Hf4Ni3CuSn4 (space group P-43m) was studied in r²SCAN, where its calculated density equals 10.46 g/cm3, its E_compound − E_competing phases equals 12 meV per atom, its E_coh equals 5.27 eV/atom and its DOS(EF) equals 0.26 per eV per atom. tetragonal YAg2Zn2(AsO4)3 (space group I41/acd) was studied in HSE06, where its calculated band gap equals 2.96 eV. Within r2SCAN+U, hexagonal LiScMo3O8 (space group P63mc) is found to have a calculated smallest direct band-gap energy Eg,dir of 2.10 eV. In experiments on Al3O3N (spinel, Fd-3m), the Young's modulus is 330 GPa (298 K). rhombohedral Al3O3N (space group R-3m) was studied in r²SCAN, where its G equals 150 GPa and its elastic modulus equals 370 GPa. cubic WTeI (space group F-43m) was studied in r2SCAN+rVV10, where its G equals 38 GPa and its elastic modulus equals 93 GPa. trigonal Sc2NH2 (space group P-3m1) was studied in r²SCAN, where its electron-phonon resistivity at 300 K equals 25.5 uOhm cm. Within Boltzmann equation in PET-MAD, on a structure that the potential relaxed and DFT didn't, rhombohedral TlAlSiO4 (space group R3c) (temperature: 300) is found to have an off-diagonal fraction κOD/κL at room temperature (phonon Boltzmann transport, MLFF) of 31.69 %, a fractional four-phonon scattering rate Γ4/Γ_tot of heat-carrying phonons at room temperature from the Boltzmann transport equation (BTE) using an ML interatomic potential of 9.1 %, a Λ50 at room temperature (phonon BTE, MLIP) of 4.6 nm, a 300 K lattice thermal conductivity (LTC) along a from the Peierls–Boltzmann equation using a machine-learned potential of 1.50 W/m-K, a BTE-calculated LTC along the b axis at room temperature using a machine-learning force field (MLFF) of 1.50 W/m-K and a lattice contribution to the c-axis thermal conductivity at room temperature from Boltzmann transport theory with a machine learning potential (MLP) of 1.40 W/m-K. Tb2Fe3Al (space group P63/mmc) was studied in r²SCAN (remark: 4f moments left out), where its total magnetic moment per atom equals 0.00 μ_B/atom.